Calculated properties

Crystal	Case	Method	Remark	Isotropic ¹¹⁵In hyperfine coupling a [MHz]	Axial ¹¹⁵In hyperfine coupling b (A∥ = a + 2b) [MHz]
bixbyite indium oxide	Be_{In}, charge +1, spin 1, on the In site with 6 O at a mean 2.19 Å, about C1 symmetry, nucleus: In with 6 O at 2.11 to 2.20 Å, 2.17 Å from the atom with the most spin	HSE06	a lower, rearranged state exists; the isotropic part lacks core polarization	-60.0	-1.78